With ωB97M-V/SMD//B3LYP-D4 with no outer waters, we obtain for [Ce(H3SiO4)2(H2O)6]²⁺(aq) (dodecahedral, singlet, ligand bound by 2 O, protonated at O ×6; ligand, in any protonation state: silicate) a HOMO energy of -11.295 eV, an energy of the lowest unoccupied molecular orbital (which may be diffuse) of -1.989 eV, a continuum solvation energy of -1049.4 kJ mol⁻¹ and a dipole moment about the center of mass of 30.29 D. Calculations on aqueous [Zn(C10H8N2)(H2O)4]²⁺ (octahedral, singlet, ligand bound by 2 ring N; ligand, in any protonation state: 2,2′-bipyridine) with ωB97M-V/SMD//B3LYP-D4 with no outer waters yield a HOMO energy of -9.294 eV, an energy of the lowest unoccupied molecular orbital (which may be diffuse) of -0.314 eV, a continuum solvation energy of -767.3 kJ mol⁻¹ and a dipole moment about the center of mass of 12.32 D. With ωB97M-V/SMD//B3LYP-D4 with no outer waters, we obtain for [Sn(HPO4)(OH)(H2O)]⁻(aq) (distorted trigonal pyramidal, singlet, ligand bound by 1 phosphoryl O, protonated at phosphoryl O; ligand, in any protonation state: phosphate) a HOMO energy of -9.424 eV, an energy of the lowest unoccupied molecular orbital (which may be diffuse) of 0.802 eV, a continuum solvation energy of -360.2 kJ mol⁻¹ and a dipole moment about the center of mass of 20.81 D. With ωB97M-V/SMD//B3LYP-D4 with no outer waters, we obtain for [Sc(C6H4O2)(OH)(H2O)3] in water (distorted octahedral, singlet, ligand bound by 2 phenolic O; ligand, in any protonation state: catecholate) a HOMO energy of -7.400 eV, an energy of the lowest unoccupied molecular orbital (which may be diffuse) of 0.553 eV, a continuum solvation energy of -218.5 kJ mol⁻¹ and an electric dipole moment (μ) of 16.11 D. With ωB97M-V/SMD//B3LYP-D4 with no outer waters, we obtain for [Sn(NH2OH)(H2O)4]²⁺(aq) (roughly square pyramidal, singlet, ligand bound by 1 O on N, protonated at amine N; ligand, in any protonation state: hydroxylamine) a HOMO energy of -9.979 eV, an energy of the lowest unoccupied molecular orbital (which may be diffuse) of 0.491 eV, a continuum solvation energy of -875.8 kJ mol⁻¹ and a dipole moment about the center of mass of 8.71 D. With ωB97M-V/SMD//B3LYP-D4 with no outer waters, we obtain for [MoO2(C6H4O2)2]2- (solvent: water) (distorted octahedral, singlet, ligand bound by 4 phenolic O; ligand, in any protonation state: catecholate) a HOMO energy of -7.378 eV, an energy of the lowest unoccupied molecular orbital (which may be diffuse) of 0.404 eV, a continuum solvation energy of -719.5 kJ mol⁻¹ and a dipole moment about the center of mass of 7.09 D. With ωB97M-V/SMD//B3LYP-D4 with no outer waters, we obtain for [Ti(C7H5O3)(OH)(H2O)3]²⁺(aq) (distorted octahedral, singlet, ligand bound by 1 carboxyl O and 1 phenolic O, protonated at carboxyl O; ligand, in any protonation state: salicylate) a HOMO energy of -9.277 eV, an energy of the lowest unoccupied molecular orbital (which may be diffuse) of -1.117 eV, a continuum solvation energy of -841.7 kJ mol⁻¹ and a dipole moment about the center of mass of 16.37 D. With ωB97M-V/SMD//B3LYP-D4 with no outer waters, we obtain for [Ba(NH3)(OH)(H2O)6]⁺(aq) (distorted dodecahedral, singlet) a HOMO energy of -9.830 eV, an energy of the lowest unoccupied molecular orbital (which may be diffuse) of 0.275 eV, a continuum solvation energy of -347.9 kJ mol⁻¹ and a dipole moment about the center of mass of 12.58 D. Calculations on aqueous [Ge(C9H6NO)(OH)5]²⁻ (octahedral, singlet, ligand bound by 1 phenolic O; ligand, in any protonation state: 8-hydroxyquinolinate) with ωB97M-V/SMD//B3LYP-D4 with no outer waters yield a HOMO energy of -7.679 eV, an energy of the lowest unoccupied molecular orbital (which may be diffuse) of 0.530 eV, a continuum solvation energy of -901.3 kJ mol⁻¹ and a dipole moment about the center of mass of 18.35 D.